| crystal | symmetry | case | method | remark | result |
|---|---|---|---|---|---|
| monoclinic Zn2TeS | Cm, #8 | substitutional Cr impurity at the Zn site, crystallographic site 2a located at 0, 0, 0 | r2SCAN with HSE06 band edges | - | zero phonon line (hole capture at charge -1) 1.50 eV; relaxation energy (hole capture at charge -1) 0.21 eV; mean phonon energy (hole capture at charge -1) 27 meV; lower bound on the Huang Rhys factor (hole capture at charge -1) 7.7; classical barrier to nonradiative capture (hole capture at charge -1) 1.96 eV; emission peak if radiative (hole capture at charge -1) 1.29 eV |
| UO2Cl2 | Pnma | interstitial H | r2SCAN with HSE06 band edges | - | zero phonon line (electron capture at charge +1) 1.80 eV; relaxation energy (electron capture at charge +1) 0.58 eV; mean phonon energy (electron capture at charge +1) 51 meV; lower bound on the Huang Rhys factor (electron capture at charge +1) 11.4; classical barrier to nonradiative capture (electron capture at charge +1) 0.64 eV; emission peak if radiative (electron capture at charge +1) 1.22 eV |
| cubic Cu6TaNbSe8 | F-43m, #216 | substitutional Mg impurity at the Cu site | r2SCAN with HSE06 band edges | further charges may be stable | zero phonon line (hole capture at charge 0) 1.42 eV; relaxation energy (hole capture at charge 0) 0.11 eV; mean phonon energy (hole capture at charge 0) 32 meV; lower bound on the Huang Rhys factor (hole capture at charge 0) 3.6; classical barrier to nonradiative capture (hole capture at charge 0) 3.79 eV; emission peak if radiative (hole capture at charge 0) 1.31 eV |
| monoclinic Cs2RbGe2Br7 | C2/m, #12 | Br interstitial | r2SCAN+rVV10 with HSE06 band edges | further charges may be stable | zero phonon line (electron capture at charge 0) 1.56 eV; relaxation energy (electron capture at charge 0) 1.39 eV; mean phonon energy (electron capture at charge 0) 17 meV; lower bound on the Huang Rhys factor (electron capture at charge 0) 82.0; classical barrier to nonradiative capture (electron capture at charge 0) 0.01 eV |